Task: estimate the DFT-r2SCAN result for SnSi8C (R3m) (at 3 GPa).
Answer: a-axis lattice constant 3.745 angstrom, unit-cell parameter c 46.52 angstrom, crystal density 3.134 g cm⁻³, average nearest-neighbour interatomic distance 2.227 angstrom, smallest first-neighbour distance of silicon 1.876 angstrom and longest Si–neighbour distance in the first coordination sphere 2.544 angstrom

Q: What does DFT-r2SCAN give for tetragonal Al8Nb (I4/mmm, No. 139)?
A: The a-axis lattice constant is 8.718 angstrom, the unit-cell parameter c is 3.805 angstrom, the crystal density is 3.546 g cm⁻³ and the average nearest-neighbour interatomic distance is 2.784 angstrom.

Task: estimate the DFT-r2SCAN result for BaCu2Ga (R-3m).
Answer: a-axis lattice constant 4.284 angstrom, unit-cell parameter c 16.98 angstrom, crystal density 6.168 g cm⁻³ and average nearest-neighbour interatomic distance 2.657 angstrom

Task: estimate the DFT-r2SCAN result for Ta5Ag3 (C2/m) (+1.6% biaxial strain in the (010) plane).
Answer: a-axis lattice constant 10.32 angstrom, unit-cell parameter b 4.635 angstrom, unit-cell parameter c 6.554 angstrom, crystal density 14.11 g cm⁻³, average nearest-neighbour interatomic distance 2.722 angstrom and smallest first-neighbour distance of tantalum 2.674 angstrom

Q: What does DFT-HSE06 give for zinc metasilicate ilmenite (+2.4% uniaxial strain parallel to [0001])?
A: The a-axis lattice constant is 4.734 angstrom, the unit-cell parameter c is 14.16 angstrom, the crystal density is 5.126 g cm⁻³, the average nearest-neighbour interatomic distance is 1.816 angstrom, the smallest first-neighbour distance of silicon is 1.774 angstrom and the longest Si–neighbour distance in the first coordination sphere is 1.805 angstrom.
Experimentally, unstrained ZnSiO3 (ilmenite, R-3) has a = 4.746, c = 13.757 Å and a density of 5.253 g/cm³ (X-ray density, powder X-ray diffraction).

Q: What does DFT-PBEsol give for orthorhombic cadmium silicon arsenide (CdSiAs2) (Fdd2, No. 43)?
A: The a-axis lattice constant is 8.322 angstrom, the unit-cell parameter b is 8.322 angstrom, the unit-cell parameter c is 10.98 angstrom, the crystal density is 5.074 g cm⁻³ and the average nearest-neighbour interatomic distance is 2.434 angstrom.
In experiments on CdSiAs2 (chalcopyrite, I-42d), the density is 5.117 g/cm³ (X-ray).

Task: estimate the r2SCAN+D3(BJ) result for TaSe5 (Cmcm) (+0.5% biaxial strain in the (100) plane).
Answer: a-axis lattice constant 3.510 angstrom, unit-cell parameter b 13.51 angstrom, unit-cell parameter c 12.61 angstrom, crystal density 6.396 g cm⁻³, average nearest-neighbour interatomic distance 2.521 angstrom and smallest first-neighbour distance of tantalum 2.603 angstrom

Task: estimate the DFT-PBEsol result for orthorhombic Ni2FeMn (Pmmm, No. 47) (remark: not the ground state).
Answer: a-axis lattice constant 2.448 angstrom, unit-cell parameter b 3.556 angstrom, unit-cell parameter c 4.912 angstrom, crystal density 8.860 g cm⁻³, average nearest-neighbour interatomic distance 2.447 angstrom and smallest first-neighbour distance of nickel 2.445 angstrom

Q: What does r2SCAN+D3(BJ) give for triclinic C3H6N10Se3 (P1, No. 1) (under an applied pressure of 2 GPa)?
A: The a-axis lattice constant is 3.930 angstrom, the unit-cell parameter b is 7.330 angstrom, the unit-cell parameter c is 8.481 angstrom, the crystal density is 2.913 g cm⁻³ and the average nearest-neighbour interatomic distance is 1.308 angstrom.

Task: estimate the DFT-r2SCAN result for trigonal ZnHg5STe5 (P3m1, No. 156).
Answer: a-axis lattice constant 4.511 angstrom, unit-cell parameter c 22.27 angstrom, crystal density 7.354 g cm⁻³ and average nearest-neighbour interatomic distance 2.728 angstrom

Q: What does DFT-HSE06 give for BeP2 (P21/c) (-0.5% biaxial strain in the (010) plane)?
A: The a-axis lattice constant is 8.133 angstrom, the unit-cell parameter b is 6.871 angstrom, the unit-cell parameter c is 7.014 angstrom, the crystal density is 2.463 g cm⁻³, the average nearest-neighbour interatomic distance is 2.136 angstrom and the smallest first-neighbour distance of beryllium is 2.113 angstrom.
When unstrained BeP2 (phase not stated) is measured, the density is 2.49 g/cm³.

Task: estimate the DFT-r2SCAN result for orthorhombic RhCo3Y2B4C2 (C222, No. 21).
Answer: a-axis lattice constant 5.043 angstrom, unit-cell parameter b 10.39 angstrom, unit-cell parameter c 5.044 angstrom, crystal density 6.595 g cm⁻³ and average nearest-neighbour interatomic distance 1.869 angstrom

Task: estimate the DFT-r2SCAN result for orthorhombic Al6CuNi2Pt3 (Cmmm, No. 65) (ε_biax = -2.25% in the (001) plane).
Answer: a-axis lattice constant 5.655 angstrom, unit-cell parameter b 17.08 angstrom, unit-cell parameter c 3.302 angstrom, crystal density 9.665 g cm⁻³, average nearest-neighbour interatomic distance 2.582 angstrom and smallest first-neighbour distance of nickel 2.561 angstrom

Task: estimate the DFT-r2SCAN result for rhombohedral Zr2TiV2N5 (R3m, No. 160) (+0.75% uniaxial strain parallel to [0001]).
Answer: a-axis lattice constant 3.083 angstrom, unit-cell parameter c 37.26 angstrom, crystal density 6.532 g cm⁻³, average nearest-neighbour interatomic distance 2.145 angstrom, smallest first-neighbour distance of vanadium 2.113 angstrom and longest V–neighbour distance in the first coordination sphere 2.129 angstrom

Q: What does DFT-r2SCAN give for monoclinic V5NbTa8 (Pm, No. 6)?
A: The a-axis lattice constant is 6.955 angstrom, the unit-cell parameter b is 4.542 angstrom, the unit-cell parameter c is 7.870 angstrom, the crystal density is 12.95 g cm⁻³, the average nearest-neighbour interatomic distance is 2.693 angstrom and the lattice angle β of the conventional cell is 112.2 degrees.

Task: estimate the DFT-r2SCAN result for V2GeO6 (C2/m) (no spin).
Answer: a-axis lattice constant 13.85 angstrom, unit-cell parameter b 2.831 angstrom, unit-cell parameter c 4.598 angstrom, crystal density 4.984 g cm⁻³ and average nearest-neighbour interatomic distance 1.851 angstrom